Task: estimate the rev-vdW-DF2 result for the reaction Mo(PF3)6(g) + 12 (CH3)3CNH2(g) → Mo(s) + 12 CH3C(CH2)CH3(g) + 6 N2(g) + 6 PH3(g) + 18 HF(g) (remark: this method missed its lab check, putting depositions too far uphill).
Answer: ΔG at 300 °C with each gas at 1 bar 0.26 eV